Computed values

When Ba2SrSi6N2O12 (P3) (at 3 GPa) is calculated with DFT-PBE, the harmonic mean of the directional hole effective masses is 1.980 m₀.
When ordered Ge0.5Si0.5O2 (P2) (on the lattice of SnSiO4) is calculated with DFT-PBE, the harmonic mean of the directional hole effective masses is 3.402 m₀.